Simulation summary

According to DFT-HSE06, SnAl2BeAs4 (space group No. 121) has a total magnetic moment per atom of 0.00 Bohr magnetons per atom.
According to DFT-r2SCAN, PdNi7 (space group No. 123) has a total magnetic moment per atom of 0.70 Bohr magnetons per atom.
According to DFT-r2SCAN, the (110) face of Ta6O (space group No. 12) has a surface energy per unit area of 2.77 J m⁻².
According to DFT-r2SCAN, Ag3YOCl4 (space group No. 129) has a crystal density of 5.16 g/cm3, a ΔE vs. competing phases of 20 meV per atom and a cohesive energy (E_coh) of 3.86 eV atom⁻¹.